## PbPrO2Cl (P21/m, no. 11)
r2SCAN meta-GGA results
formation energy from the elements: -2.5 eV per atom

## TiPt5Zn4 intermetallic (P4/mmm, no. 123)
r2SCAN meta-GGA results
formation energy from the elements: -0.7 eV per atom

## Sc2PtAl intermetallic (P4/mmm, no. 123)
r2SCAN meta-GGA results
formation energy from the elements: -0.9 eV per atom

## MgGa8Al2 intermetallic (Cmmm, no. 65)
r2SCAN meta-GGA results
formation energy from the elements: 0.1 eV per atom